NiCo$_3$B$_4$ (Pm) by DFT (r2SCAN) => free-carrier plasma energy without interband screening 3.32 eV, lowest principal unscreened plasma frequency 2.80 eV, −ε$_1$/ε$_2$ at 633 nm 0.03, α$_s$ (opaque sample) 44 %, visible transmittance T$_{vis}$ at a film thickness of 10 nm 21 %, width of the hyperbolic frequency range 0.00 eV
SrRhBi (P21/c) by r2SCAN+rVV10 => free-carrier plasma energy without interband screening 1.98 eV, lowest principal unscreened plasma frequency 1.45 eV, position of the lowest plasmon resonance 11.46 eV, α$_s$ (opaque sample) 51 %, visible transmittance T$_{vis}$ at a film thickness of 10 nm 34 %, width of the hyperbolic frequency range 0.00 eV
Nb$_3$ZrC$_4$ (R$\bar{3}$m) by DFT (r2SCAN) => free-carrier plasma energy without interband screening 5.58 eV, lowest principal unscreened plasma frequency 5.34 eV, position of the lowest plasmon resonance 17.90 eV, −ε$_1$/ε$_2$ at 633 nm 0.10, α$_s$ (opaque sample) 43 %, visible transmittance T$_{vis}$ at a film thickness of 10 nm 46 %
ordered MgGa$_{0.5}$Al$_{0.5}$ (P4/mmm) by DFT (r2SCAN) => free-carrier plasma energy without interband screening 9.25 eV, lowest principal unscreened plasma frequency 8.64 eV, position of the lowest plasmon resonance 13.35 eV, −ε$_1$/ε$_2$ at 633 nm 0.61, α$_s$ (opaque sample) 19 %, visible transmittance T$_{vis}$ at a film thickness of 10 nm 11 %
IrNi$_2$CoLa$_8$ (P2/m) by DFT (r2SCAN) => free-carrier plasma energy without interband screening 2.37 eV, lowest principal unscreened plasma frequency 2.02 eV, position of the lowest plasmon resonance 9.90 eV, −ε$_1$/ε$_2$ at 633 nm 0.08, α$_s$ (opaque sample) 44 %, visible transmittance T$_{vis}$ at a film thickness of 10 nm 29 %
Sc$_5$O$_6$ (C2/m) by DFT (r2SCAN) => free-carrier plasma energy without interband screening 4.60 eV, lowest principal unscreened plasma frequency 4.08 eV, position of the lowest plasmon resonance 2.93 eV, above-plasmon transparency window width 2.54 eV, −ε$_1$/ε$_2$ at 633 nm 2.4, α$_s$ (opaque sample) 32 %
Y$_6$SbTe$_5$ (C2/m) by r2SCAN+rVV10 => free-carrier plasma energy without interband screening 4.56 eV, lowest principal unscreened plasma frequency 4.36 eV, position of the lowest plasmon resonance 15.86 eV, α$_s$ (opaque sample) 48 %, visible transmittance T$_{vis}$ at a film thickness of 10 nm 76 %, width of the hyperbolic frequency range 0.00 eV
AlTiGe (P4/nmm) by DFT (r2SCAN) => free-carrier plasma energy without interband screening 3.22 eV, lowest principal unscreened plasma frequency 1.96 eV, position of the lowest plasmon resonance 17.36 eV, α$_s$ (opaque sample) 50 %, visible transmittance T$_{vis}$ at a film thickness of 10 nm 21 %, width of the hyperbolic frequency range 0.00 eV
SrPd2AsP (I4/mmm) by DFT (r2SCAN) => free-carrier plasma energy without interband screening 3.96 eV, lowest principal unscreened plasma frequency 1.79 eV, position of the lowest plasmon resonance 14.93 eV, −ε$_1$/ε$_2$ at 633 nm 0.19, α$_s$ (opaque sample) 44 %, visible transmittance T$_{vis}$ at a film thickness of 10 nm 41 %
Al$_3$Sm$_2$Ge$_4$ (Cmce) by DFT (r2SCAN) => free-carrier plasma energy without interband screening 3.60 eV, lowest principal unscreened plasma frequency 2.01 eV, position of the lowest plasmon resonance 15.63 eV, α$_s$ (opaque sample) 37 %, visible transmittance T$_{vis}$ at a film thickness of 10 nm 12 %, width of the hyperbolic frequency range 0.00 eV
PtPd$_2$Te$_6$ (C2/m) by r2SCAN+rVV10 => free-carrier plasma energy without interband screening 3.43 eV, lowest principal unscreened plasma frequency 2.96 eV, position of the lowest plasmon resonance 3.84 eV, above-plasmon transparency window width 0.00 eV, −ε$_1$/ε$_2$ at 633 nm 0.00, α$_s$ (opaque sample) 45 %
FeNb (Pm$\bar{3}$m) by DFT (r2SCAN) => free-carrier plasma energy without interband screening 5.87 eV, position of the lowest plasmon resonance 20.35 eV, α$_s$ (opaque sample) 39 %, visible transmittance T$_{vis}$ at a film thickness of 10 nm 21 %, mean interband ε″ (800–2500 nm) 36